DFT results

| compound | space group | case | theory | remark | phonon frequency at 50% thermal conductivity accumulation [THz] | phonon mean free path at 50% cumulative thermal conductivity [nm] |
|---|---|---|---|---|---|---|
| 4H-SiC | P63mc | Ni on Si's site, 4H polytype, hexagonal (h) Si site, charge -1, 3 unpaired electrons, no free-carrier scattering, 1e20 defects/cm³, 300 K, relaxation-time approximation | HSE06 (partly with r2SCAN force constants) + T-matrix and Boltzmann transport | the same calculation in r2SCAN missed its lab check on dopants that give free carriers; the defect's scattering is probably a little low; leaves out scattering by the defect's spin or reorientation; from a small supercell, whose images affect the defect strongly | 2.7 | 1400 |